Computed values

When a surface O atom (bonded to 2 La, and to Ti of the adsorbate; 0.1 Å below the adsorbate-free surface's top heavy atom) beside the adsorbed product of the step O-Ti(NMe2)3* + H2O → O-Ti(NMe2)2(OH)* + HNMe2 (earlier: Ti(NMe2)4 binds at O-H and loses NMe2 as HNMe2) on hydroxylated hexagonal La₂O₃(0001) with a surface OH concentration of 10.0 × 10¹⁴ cm⁻² (adsorbed at an areal density of 0.83/nm²) is calculated with PBEsol ΔSCF on r²SCAN+rVV10 geometries (remark: its lab check passed, but had no case like this; one of several forms of this termination; the surface is metastable, as it has a lower form; the substrate's O line converged slowly; the product may have lower forms; a little less sure, as it converged slowly), the binding energy offset of the oxygen 1s photoemission peak from the substrate's own peak is 0.90 eV.

When an O atom (bonded to 3 Si at 1.78 to 1.90 Å; 2.3 Å from the defect's centre; 1.8 Å into the amorphous SiO2 from the Si0.75Ge0.25/SiO2 interface at the channel's upper face) at a Si dangling bond (backed by one Ge, one O and one Si) with added O (charge +1; 0.2 Å into the Si0.75Ge0.25 from the Si0.75Ge0.25/SiO2 interface at the channel's upper face) in a stack of HfO₂/SiO₂/Si₀.₇₅Ge₀.₂₅(001) (channel strained to Si) is calculated with PBEsol ΔSCF on HSE06 geometries (remark: atoms' shifts narrowly missed their lab check; one small model of the interface; the alloy is an ordered stand-in; the defect has rebonded away from its first site), the O 1s binding energy shift with respect to the same atom without the defect is 1.56 eV, the O 1s initial-state shift referenced to the same atom without the defect is 2.36 eV and the final-state (screening) contribution to the O 1s binding energy shift relative to the same atom in the defect-free structure is -0.80 eV.

When a pair made of La replacing Hf and N replacing O (La_Hf–N_O) in ordered Hf₀.₅Zr₀.₅O₂ (#7) (polar orthorhombic phase, Hf and Zr in alternate (001) planes, charge +2, on the O site with 2 Hf at 2.12 to 2.24 Å and 2 Zr at 2.15 to 2.26 Å, atom: O with 1 Hf at 2.08 Å, 2 Zr at 2.12 to 2.22 Å, 1 La at 2.48 Å and 1 N at 2.66 Å, 2.5 Å from the defect) is calculated with r²SCAN ΔSCF (remark: such values missed their lab check), the O 1s binding energy shift with respect to the corresponding site in the pristine bulk is 0.31 eV, the ΔEB(O 1s) relative to the perfect-crystal O site average is 0.53 eV, the O 1s initial-state CLS vs. the equivalent site in defect-free bulk is 0.32 eV and the ΔEB(O 1s) due to final-state effects (vs. the same site in the pristine host) is -0.01 eV.

We ran r²SCAN ΔSCF on Ge on Y's site next to a vacancy of O in cubic Y2O3 (Ia-3) (charge +3, on the Y site with 6 O at 2.25 to 2.33 Å, atom: O with 1 Ge at 1.81 Å and 3 Y at 2.37 to 2.72 Å, 1.8 Å from the defect) (remark: such values missed their lab check) and found that its O 1s core-level binding energy shift from the defect-free crystal is 1.89 eV, its initial-state contribution to the O 1s core-level shift relative to the perfect crystal is 1.94 eV and its ΔEB(O 1s) due to final-state effects (vs. the pristine host) is -0.05 eV.

We ran r²SCAN ΔSCF on r²SCAN+rVV10 geometries on an O atom (bonded to C and Ti; accepting 2 H bonds from O; one of 4 alike) of intact adsorbed Ti(OMe)4 on α-Al₂O₃ (0001) (hydroxylated, bridging OH: 15.3 nm⁻²) (adsorbed at an areal density of 0.73/nm²) (remark: not checked against measurements) and found that its core-level O 1s binding-energy shift (relative to O bonded to C and Ti in gaseous Ti(OMe)4) is -0.83 eV, its initial-state part of the O 1s shift (relative to O bonded to C and Ti in gaseous Ti(OMe)4) is 0.08 eV and its final-state (screening) part of the O 1s shift (relative to O bonded to C and Ti in gaseous Ti(OMe)4) is -0.91 eV.

When an O atom (bonded to 3 Si at 1.76 to 1.79 Å; 4.5 Å from the defect's centre; 5.4 Å into the amorphous SiO2 from the interface at the Si face (0001) of 4H-SiC) at an O vacancy (charge +2; 2.3 Å into the amorphous SiO2 from the interface at the C face (000-1) of 4H-SiC) in a stack of nitrided SiO₂ on the 4H-SiC{0001} faces is calculated with r²SCAN ΔSCF on HSE06 geometries (remark: atoms' shifts narrowly missed their lab check; one small model of the interface; not converged with the cell's size), the O 1s binding energy shift with respect to the same atom without the defect is 3.53 eV.

When an O atom (neighbours Ga at 1.94 Å (which has 3 O), In at 2.13 Å (5 O), In at 2.17 Å (6 O); 2.64 Å from the defect) at an O vacancy holding one H (charge -1; as H on metal; the missing O was bonded to 2 In and 2 Ga; nearest metals Ga at 1.9 Å, In at 2.1 Å, In at 2.2 Å, Ga at 2.3 Å and Ga at 3.6 Å) in amorphous In-Ga mixed oxide with a molar In-to-Ga ratio of 1:1 is calculated with r²SCAN ΔSCF (remark: not checked against measurements; a learned potential made the glass; metals trap two of the electrons, and in HSE06 such forms are almost never as stable as charge +1; without the cell's charged background, about 0.2 eV higher per unit of positive charge), the O 1s chemical shift in binding energy, referenced to the average of all O sites in the defect-free film is -1.13 eV.

When an O atom (bonded to 3 Zr at 2.02 to 2.65 Å; 5.3 Å from the defect's centre; 5.2 Å into the amorphous ZrO2 from the other interface) at an O vacancy (charge +2; 1.8 Å into the amorphous ZrO2 from the interface) in a stack of amorphous ZrO2 on amorphous Al2O3 is calculated with HSE06 ΔSCF (remark: atoms' shifts narrowly missed their lab check; one small model of the interface; includes a wider rearrangement of the stack), the oxygen 1s binding energy minus its average over the interior of the amorphous ZrO₂ lacking the defect is 0.18 eV.

We ran r²SCAN ΔSCF on r²SCAN+rVV10 geometries on an O atom (in C3H7O; bonded to C, and to 3 Ta of the surface) of reacted iPrOH (split into C3H7O (on Ta) and H (on Ta)) on bare θ-TaN(0001), ending in Ta (adsorbed at an areal density of 1.12/nm²) (remark: not checked against measurements; the surface is metastable, as it has a lower form; other products may be lower) and found that its core-level O 1s binding-energy shift (relative to O bonded to H and C in gaseous iPrOH, after adding the adsorbate-free surface's work function) is -0.90 eV, its initial-state part of the O 1s shift (relative to O bonded to H and C in gaseous iPrOH, after adding the adsorbate-free surface's work function) is 3.14 eV and its final-state (screening) part of the O 1s shift (relative to O bonded to H and C in gaseous iPrOH, after adding the adsorbate-free surface's work function) is -4.04 eV.

When an O atom (neighbours Zn at 2.04 Å (which has 5 O), Zn at 2.04 Å (5 O), In at 2.11 Å (5 O), In at 2.13 Å (6 O)) in amorphous In-Ga-Zn oxide (In:Ga:Zn = 2:1:2) (defect-free, quenched sample 5) is calculated with LAK ΔSCF on r²SCAN geometries (remark: not checked against measurements; a learned potential made the glass), the O 1s chemical shift in binding energy, referenced to the average of all O sites in the defect-free film is -0.12 eV.

We ran HSE06 ΔSCF on an O atom (bonded to 1 Al at 1.81 Å, 1 Ga at 1.92 Å and 2 Zn at 1.96 to 2.26 Å; 2.8 Å from the defect's centre; 0.3 Å into the amorphous Al2O3 from the interface) at an O vacancy with added N (charge -1; 0.9 Å into the amorphous InGaZn4O7 from the interface) in a stack of a-Al₂O₃ on a-InGaZn₄O₇ (remark: atoms' shifts narrowly missed their lab check; one small model of the interface) and found that its oxygen 1s binding energy minus its average over the interior of the amorphous Al₂O₃ lacking the defect is -0.53 eV.

We ran r²SCAN ΔSCF on HSE06 geometries on an O atom (bonded to 1 Ga at 1.90 Å, 1 Zn at 1.97 Å and 2 In at 2.15 to 2.25 Å; 3.2 Å from the defect's centre; 7.0 Å into the amorphous InGaZnO4 from the other interface) at an O vacancy with added 2 H (charge +2; 6.8 Å into the amorphous InGaZnO4 from the interface) in a stack of a-Al₂O₃ on a-InGaZnO₄ (remark: atoms' shifts narrowly missed their lab check; one small model of the interface; includes a wider rearrangement of the stack; atoms move off their sites) and found that its oxygen 1s binding energy minus its average over the interior of the amorphous InGaZnO₄ lacking the defect is 0.55 eV.

When an O atom (in C6H15O3Ti; bonded to C and Ti) of the adsorbed product of the step O-Ti(OiPr)3* + H2O → O-Ti(OH)(OiPr)2* + iPrOH (earlier: Ti(OiPr)4 binds at O-H and loses OiPr as iPrOH) on hydroxylated monoclinic HfO2(-111), with 2.3 terminal OH and 2.3 bridging OH per nm² (coverage 0.76 per nm²) is calculated with PBEsol ΔSCF on r²SCAN+rVV10 geometries (remark: not checked against measurements; the product may have lower forms), the core-level O 1s binding-energy shift relative to O bonded to C and Ti in gaseous Ti(OiPr)4 is 0.00 eV.

When an O atom (bonded to 3 Hf at 2.00 to 2.28 Å; 2.4 Å from the defect's centre; 4.5 Å into the amorphous HfO2 from the interface) at an O vacancy (charge +2; 3.7 Å into the amorphous HfO2 from the interface) in a stack of a-HfO₂ on a-InGaZnO₄ is calculated with r²SCAN ΔSCF on HSE06 geometries (remark: atoms' shifts narrowly missed their lab check; one small model of the interface; includes a wider rearrangement of the stack), the O 1s binding energy shift with respect to the same atom without the defect is 0.68 eV.

We ran r²SCAN ΔSCF on r²SCAN+rVV10 geometries on an O atom (in CHO2; bonded to C, and to 3 Ti of the surface; one of 2 alike) of reacted HCOOH (split into CHO2 (on Ti) and H (on Ti)) on clean Ti(0001) (adsorbed at an areal density of 0.84/nm²) (remark: not checked against measurements; other products may be lower) and found that its ΔBE(O 1s) vs. O bonded to C in HCOOH(g) (adsorbate-free surface work function Φ added) is -2.15 eV, its O 1s BE shift, initial-state part (adsorbate-free surface WF added, reference: O bonded to C in gas-phase HCOOH) is 1.92 eV and its electronic relaxation part of the work-function-corrected oxygen 1s XPS shift vs. O attached to C in HCOOH vapour (Φ of the adsorbate-free surface added) is -4.07 eV.

We ran r²SCAN ΔSCF on an O atom (neighbours Ga at 1.85 Å (which has 4 O), Ga at 1.89 Å (5 O), Ga at 1.94 Å (5 O); 2.37 Å from the defect) at an O vacancy with one H 4.3 Å away (charge +1; as H on metal; the missing O was bonded to 1 In and 2 Ga; the metals nearest to the vacant site are Ga at 1.9 Å, In at 2.0 Å, Ga at 2.3 Å, In at 2.9 Å and Ga at 3.5 Å) in amorphous In-Ga oxide (In:Ga = 1:2) (remark: not checked against measurements; a learned potential made the glass; without the cell's charged background, about 0.2 eV higher per unit of positive charge) and found that its O 1s chemical shift in binding energy, referenced to the average of all O sites in the defect-free film is -0.16 eV.

We ran r²SCAN ΔSCF on an O atom (neighbours In at 2.02 Å (which has 4 O), In at 2.09 Å (5 O), In at 2.12 Å (4 O); 3.28 Å from the defect) at interstitial H (charge -1; as H on metal; nearest metals In at 1.8 Å, In at 2.0 Å, Ga at 2.7 Å, In at 3.5 Å and In at 3.6 Å) in amorphous In-Ga mixed oxide with a molar In-to-Ga ratio of 2:1 (remark: not checked against measurements; a learned potential made the glass; usually not the lowest form at this charge; includes a lasting rearrangement of the glass; without the cell's charged background, about 0.2 eV higher per unit of positive charge) and found that its O 1s chemical shift in binding energy, referenced to the average of all O sites in the defect-free film is 0.52 eV.

When an O atom (in ClHO2V; bonded to H and V; accepting an H bond from O, donating an H bond to O) of the adsorbed product of the step O-VOCl2* + H2O → O-VOCl(OH)* + HCl (earlier: VOCl3 binds at O-H and loses Cl as HCl) on low-cristobalite SiO₂ (101) facet terminated by single silanols at 4.9/nm² (adsorbed at an areal density of 0.61/nm²) is calculated with PBEsol ΔSCF on r²SCAN+rVV10 geometries (remark: not checked against measurements; the product may have lower forms), the O 1s binding energy shift relative to O bonded to V in gas-phase VOCl₃ is -0.75 eV.

When an O atom (in C2H6InO; bonded to C and In; accepting an H bond from O) of the adsorbed product of the step O-InMe2* + H2O2 → O-InMe(OMe)* + H2O (earlier: InMe3 binds at O-H and loses Me as CH4) on OH-terminated bixbyite In₂O₃(111) with a bridging OH density of 3.4 nm⁻² (adsorbed at an areal density of 0.56/nm²) is calculated with HSE06 ΔSCF on r²SCAN+rVV10 geometries (remark: not checked against measurements; the product may have lower forms), the O 1s BE shift (ref. O bound to H and O in H₂O₂ gas) is -5.58 eV.

When a pair made of an O vacancy and H in an interstitial position (V_O–Hᵢ) in tetragonal O₃SrTi (#140) (charge +1, on the O site with 2 Ti at 1.96 Å and 4 Sr at 2.67 to 2.85 Å, atom: O with 2 Ti at 1.85 to 2.02 Å and 4 Sr at 2.71 to 2.85 Å, 3.9 Å from the defect) is calculated with PBEsol ΔSCF on r²SCAN geometries (remark: such values missed their lab check; the H fills the vacancy), the O 1s binding energy shift with respect to the corresponding site in the pristine bulk is 0.31 eV and the ΔEB(O 1s) relative to the perfect-crystal O site average is 0.30 eV.

When a hydroxyl's O at interstitial H (charge +1) in low-density non-crystalline InGaZnO₄ (mass density 5.24 g/cm³) is calculated with HSE06 ΔSCF on r²SCAN geometries (remark: a learned potential made the glass; without the cell's charged background, about 0.2 eV higher per unit of positive charge; some sites aren't minima in HSE06; some sites include a lasting rearrangement of the glass), the site-averaged oxygen 1s core-electron binding energy shift (ΔCEBE) for the 5 sites bonded to 1 indium and 1 gallium atoms, relative to the oxygen mean in the defect-free film is 1.73 eV and the average O 1s chemical shift for oxygen bonded to 3 Zn (3 sites, relative to the mean oxygen binding energy in the defect-free film) is 1.39 eV.

We ran LAK ΔSCF on r²SCAN geometries on an O atom (of a hydroxyl; neighbours Ga at 1.96 Å (which has 6 O), In at 2.14 Å (5 O); H at 0.981 Å; 0.98 Å from the defect) at an O vacancy holding two H (charge +2; as one H on metal and a hydroxyl; the missing O was bonded to 2 In and 1 Ga; nearest metals Ga at 1.7 Å, In at 2.3 Å, In at 2.9 Å, In at 3.3 Å and Zn at 3.4 Å) in amorphous In-Ga-Zn oxide (In:Ga:Zn = 3:1:1) (remark: a learned potential made the glass; includes a lasting rearrangement of the glass; without the cell's charged background, about 0.2 eV higher per unit of positive charge) and found that its O 1s chemical shift in binding energy, referenced to the average of all O sites in the defect-free film is 1.74 eV.

When an O atom (neighbours Zn at 2.01 Å (which has 4 O), Zn at 2.04 Å (3 O), Zn at 2.05 Å (4 O), Zn at 2.10 Å (4 O), Zn at 2.44 Å (5 O); 3.21 Å from the defect) at an O vacancy with one H 2.2 Å away (charge -1; as H on metal; the missing O was bonded to 1 In and 3 Zn; the metals nearest to the vacant site are Zn at 1.6 Å, In at 1.9 Å, Zn at 2.1 Å, Zn at 2.2 Å and Zn at 3.2 Å) in amorphous In-Zn oxide (In:Zn = 1:3) is calculated with r²SCAN ΔSCF (remark: not checked against measurements; a learned potential made the glass; the structure isn't a minimum in HSE06; it may ionize in a larger cell; metals trap two of the electrons, and in HSE06 such forms are almost never as stable as charge +1; without the cell's charged background, about 0.2 eV higher per unit of positive charge), the O 1s chemical shift in binding energy, referenced to the average of all O sites in the defect-free film is -0.47 eV.

We ran LAK ΔSCF on r²SCAN geometries on an O atom (neighbours Ga at 1.85 Å (which has 4 O), Ga at 1.90 Å (5 O), In at 2.10 Å (6 O); 2.37 Å from the defect) at an O vacancy (charge +2; the missing O was bonded to 1 In and 2 Ga; nearest metals In at 2.3 Å, Ga at 2.5 Å, Ga at 2.9 Å, Ga at 3.1 Å and Ga at 3.3 Å) in amorphous In-Ga oxide (In:Ga = 1:5) (remark: not checked against measurements; a learned potential made the glass; includes a lasting rearrangement of the glass; without the cell's charged background, about 0.2 eV higher per unit of positive charge) and found that its O 1s chemical shift in binding energy, referenced to the average of all O sites in the defect-free film is -0.07 eV.

We ran LAK ΔSCF on r²SCAN geometries on an O atom (neighbours Ga at 1.85 Å (which has 4 O), Ga at 1.94 Å (5 O), Zn at 2.08 Å (4 O); 2.45 Å from the defect) at interstitial H (charge -1; as H on metal; nearest metals Ga at 1.6 Å, Zn at 1.9 Å, Ga at 3.0 Å, Ga at 3.2 Å and Ga at 3.2 Å) in amorphous Ga-Zn mixed oxide with a molar Ga-to-Zn ratio of 5:1 (remark: not checked against measurements; a learned potential made the glass; usually not the lowest form at this charge; without the cell's charged background, about 0.2 eV higher per unit of positive charge) and found that its O 1s chemical shift in binding energy, referenced to the average of all O sites in the defect-free film is -0.67 eV.

We ran LAK ΔSCF on r²SCAN geometries on an O atom (of a hydroxyl; neighbours Zn at 2.00 Å (which has 5 O), In at 2.24 Å (6 O), In at 2.32 Å (6 O); H at 0.990 Å; 0.99 Å from the defect) at interstitial H (charge +1; as a hydroxyl; nearest metals Zn at 2.5 Å, In at 2.8 Å, In at 2.9 Å, In at 3.0 Å and In at 3.0 Å) in amorphous In-Ga-Zn oxide (In:Ga:Zn = 10:1:1) (remark: a learned potential made the glass; the structure isn't a minimum in HSE06; includes a lasting rearrangement of the glass; without the cell's charged background, about 0.2 eV higher per unit of positive charge) and found that its O 1s chemical shift in binding energy, referenced to the average of all O sites in the defect-free film is 1.46 eV.

When an O atom (bonded to 2 W at 2.19 to 2.20 Å and 2 Hf at 2.23 to 2.25 Å; 2.6 Å from the defect's centre; 1.6 Å into the orthorhombic Hf0.5Zr0.5O2 from the electrode's outer plane that the polarization points away from) at an O vacancy (1.4 Å outside the electrode's outer plane that the polarization points away from) in a stack of orthorhombic Hf₀.₅Zr₀.₅O₂ sandwiched between W(001) electrodes with 6.0 additional O atoms/nm² is calculated with LAK ΔSCF on r²SCAN geometries (remark: atoms' shifts narrowly missed their lab check; one small model of the interface; the stack has a lower, rebuilt form; atoms move off their sites; the defect has rebonded away from its first site; the shift's zero is unsure by a few tenths of an eV), the oxygen 1s binding-energy shift relative to the mean line of defect-free orthorhombic Hf₀.₅Zr₀.₅O₂ atoms 3 to 5.5 Å from the metal is -0.35 eV.

We ran r²SCAN ΔSCF on an O atom (neighbours Ga at 1.78 Å (which has 4 O), In at 2.05 Å (5 O), In at 2.18 Å (6 O)) in amorphous mixed oxide of indium, gallium and zinc in the atomic proportions 2:3:1 (sample 5, generated by quenching, no defect introduced) (remark: not checked against measurements; a learned potential made the glass) and found that its O 1s chemical shift in binding energy, referenced to the average of all O sites in the defect-free film is -0.14 eV.

When an added O atom (bonded to 6 Ti at 2.17 to 2.21 Å; 4.3 Å into the electrode from the electrode's outer plane) at O on N's site (4.3 Å into the electrode from the electrode's outer plane) in a stack of amorphous Al2O3 between TiN(001) electrodes with 5.2 more O per nm² is calculated with LAK ΔSCF on r²SCAN geometries (remark: atoms' shifts narrowly missed their lab check; one small model of the interface; the stack has a lower, rebuilt form; the shift's zero is unsure by a few tenths of an eV; includes this model's interface dipole), the ΔEB(O 1s) relative to the mean EB 3 to 5.5 Å from the metal in amorphous Al₂O₃ without the defect is 0.78 eV.

We ran HSE06 ΔSCF on r²SCAN geometries on an O atom (neighbours Ga at 1.80 Å (which has 4 O), Zn at 1.98 Å (4 O), Ga at 2.02 Å (5 O)) in amorphous Ga-Zn mixed oxide with a molar Ga-to-Zn ratio of 1:1 (sample 6, generated by quenching, no defect introduced) (remark: not checked against measurements; a learned potential made the glass) and found that its O 1s chemical shift in binding energy, referenced to the average of all O sites in the defect-free film is -0.59 eV.

We ran r²SCAN ΔSCF on an oxygen–zirconium divacancy (V_O–V_Zr) in zircon-type O₄SiZr (charge 0, atom: O with 1 O at 1.49 Å, 1 Si at 1.71 Å and 1 Zr at 2.41 Å, 2.2 Å from the defect) (remark: such values missed their lab check) and found that its O 1s core-level binding energy shift from the defect-free crystal is 2.25 eV, its initial-state contribution to the O 1s core-level shift relative to the perfect crystal is 2.42 eV and its ΔEB(O 1s) due to final-state effects (vs. the pristine host) is -0.17 eV.

We ran r²SCAN ΔSCF on an O atom (neighbours Ga at 1.86 Å (which has 4 O), Ga at 1.96 Å (3 O), In at 2.14 Å (6 O); 2.28 Å from the defect) at an O vacancy (charge 0; the missing O was bonded to 3 Ga; nearest metals Ga at 1.2 Å, Ga at 1.7 Å, Ga at 3.0 Å, Zn at 3.1 Å and Ga at 3.5 Å) in amorphous In-Ga-Zn oxide (In:Ga:Zn = 1:4:1) (remark: not checked against measurements; a learned potential made the glass) and found that its O 1s chemical shift in binding energy, referenced to the average of all O sites in the defect-free film is 0.16 eV.